DFT results

At the r2SCAN on HSE06 geometries level, a Mg-on-Al substitution (Mg_Al) in θ-alumina in C2/m, no. 12 (charge +1, spin 1, on the Al site with 6 O at a mean 1.93 Å, about Cs symmetry, nucleus: O with 2 Al at 1.83 to 1.97 Å and 1 Mg at 2.11 Å, with the most spin, mean of 2 alike) shows a ¹⁷O quadrupole coupling constant of -10.0 MHz and a ∫(ρ↑ − ρ↓) dV over the atom's Voronoi cell of 0.623 electrons.
At the r2SCAN+rVV10 level, Mg/Ru(10-10) (single adatom) (remark: this method missed its lab check on metal adatoms; the slab's magnetism may be an artefact) shows an adatom adsorption energy, E_ads = E(slab+atom) − E(slab) − E(atom) of -3.003 eV.
According to r2SCAN+rVV10, the reaction O-H* + Ta(OMe)5 → O-Ta(OMe)4* + MeOH (first ligand exchange) on α-cristobalite SiO2(101) with 4.9 single silanols per nm² (1.63 nm² cell) (remark: not checked against measurements) has an adsorption energy prior to reaction (negative values indicate binding) of -1.48 eV, a net energy change from isolated reactants to isolated products of -0.88 eV, an overall reaction energy at the most favourable site found (isolated reactants → isolated products) of -1.25 eV, a relative energy of the adsorbed product state before desorption (separated reactants = 0) of -1.95 eV and a desorption energy of the gas-phase product of 1.07 eV.
At the ωB97X-D3(BJ) level, the pre-reactive complex for gas-phase ligand exchange between Ga(C₂H₅)(CH₃)₂ and Al(CH₃)₃ to form Ga(CH₃)₃ and Al(C₂H₅)(CH₃)₂ (2S+1 = 1) shows a S_rel (298 K, 1 bar, separated reactants as zero) of -208.0 J/(mol K), a length of the additional Ga-Al bond between the two reactants of 2.55 Å, a MBO(Ga–Al) for the additional bond between reactants 1 and 2 of 0.24, a length of the additional C-Al bond between the two reactants of 2.13 Å, a MBO(C–Al) for the additional bond between reactants 1 and 2 of 0.58 and a Hirshfeld group charge Q of the atoms originating from the first reactant of 0.04 e.